r²SCAN run on C54 NbSi2 (Fddd), (111) surface finished: surface energy γ = 1.84 J m-2